Q: What does PET-MAD, anharmonic (SCPH), on a structure that the potential relaxed and DFT didn't give for TiMgK2Si2 in P-4m2 (temperature: 300)?
A: The anharmonicity measure σ^A at 300 K without zero-point motion (SCPH, machine-learned potential) is 0.19.

Task: estimate the PET-OMat, anharmonic (SCPH), on a structure that the potential relaxed and DFT didn't result for manganese(II) oxide in Fm-3m (temperature: 300).
Answer: anharmonicity measure σ^A at 300 K without zero-point motion (SCPH, machine-learned potential) 0.25